Computed values

We ran r²SCAN on r²SCAN+rVV10 geometries on a surface Mo atom (bonded to O and 10 Mo, and to C of the adsorbate; 0.9 Å below the adsorbate-free surface's top heavy atom) beside intact adsorbed AlMe3 on O-covered Mo(110) (0.50 ML, threefold sites, 2×1) (areal coverage of 0.89 per square nanometer) (remark: at best metastable, as a reacted form is lower) and found that its Bader charge of Mo (ground state) is 0.54 e and its Bader charge of Mo (with the core hole, counting its charge) is 0.10 e. When polar orthorhombic (Pca21) HfO2 with Ca on 3.12% of the cation sites and compensating vacancies on 1.56% of the O sites ((001) film, in-plane biaxial strain +1%, a single quasi-random Hf31CaO63 configuration) is calculated with HSE06 on r²SCAN+rVV10 geometries (remark: not checked against measurements), the calculated band gap (counting any defect levels) is 5.19 eV.